Simulation summary

- pristine tungsten (110) substrate, surface W atom (bonded to 10 W, and to Mo of the adsorbate; 0.1 Å below the adsorbate-free surface's top heavy atom) beside intact adsorbed MoO2Cl2, surface concentration Γ = 0.88 nm⁻²: PBEsol ΔSCF on r²SCAN+rVV10 geometries (remark: its lab check passed, but had no case like this; partly dissociated, with a bond stretched by over 18%; at best metastable, as a reacted form is lower) core-level W 4f7/2 binding energy (from the Fermi level, calibrated to one measured line) 30.79 eV, core-level W 4f7/2 binding-energy shift (relative to the substrate's own line) -0.60 eV